Computed values

We ran DFT (r2SCAN) on the point defect P$_{S}$ (next to 1 Mn and 2 Ni) in a sheet of MnNiS$_{4}$ (sublattice concentration 1/24) and found that its net magnetic moment of the simulation cell (spin only) is 18.9 μB and its largest local spin magnetic moment μ$_{spin}$ is 3.073 μB.
We ran hybrid DFT (HSE06) on Na$_{2}$SeS in P6$_{3}$mc, hexagonal and found that its m$_{e}$* is 0.43 m0.
We ran DFT (r2SCAN) on La2Ag2O5 in C2/m and found that its calculated band gap is 0.0 eV.
When a 2D sheet of Sb$_{2}$SeS$_{2}$ is calculated with DFT (PBEsol), the calculated band gap is 0.8 eV.
When the (110) facet of Sr$_{4}$Mg$_{5}$La in P4/mmm, tetragonal (8.6 Å thin film) is calculated with hybrid DFT (HSE06), the density of states N(E) averaged over approximately E$_{F}$ ± 0.2 eV is 0.883 states/eV per atom.
We ran hybrid DFT (HSE06) on the (100) facet of Ta$_{3}$Al$_{2}$ in P4/mbm, tetragonal (6.9 Å thin film) (remark: doubtful: it includes the strain energy of another functional's geometry) and found that its surface energy is 3.0 J/m^2.
When SrSeO4 (P21/c) is measured, the formation enthalpy is -1143 kJ/mol (298 K). We ran rSCAN on SrSeO$_{4}$ in I4$_{1}$/a, tetragonal (remark: doubtful: it includes the strain energy of another functional's geometry) and found that its formation enthalpy is -1.9 eV atom⁻¹.
We ran DFT (PBEsol) on the (110) facet of MgLaNiAl in Cmc2$_{1}$, orthorhombic (11.9 Å thin film) and found that its density of states N(E) averaged over approximately E$_{F}$ ± 0.2 eV is 0.603 states/eV per atom.